Simulation summary

a-InGaZnO (In:Ga:Zn = 2:1:3), Ga atom (with a share of the trapped electrons; neighbours O at 1.84, 1.87 and 1.90 Å; nearest metal Zn at 2.45 Å; 2.87 Å from the defect) at an O vacancy holding one H (charge -1; as H on metal; the missing O was bonded to 2 In and 2 Zn; nearest metals In at 2.2 Å, In at 2.3 Å, Zn at 2.4 Å, Ga at 2.9 Å and Zn at 3.0 Å)
functional: r²SCAN ΔSCF
remark: not checked against measurements; a learned potential made the glass; it may ionize in a larger cell; metals trap two of the electrons, and in HSE06 such forms are almost never as stable as charge +1; without the cell's charged background, about 0.2 eV higher per unit of positive charge
core-level Ga 2p binding-energy shift (relative to its element's mean in the defect-free film): -0.89 eV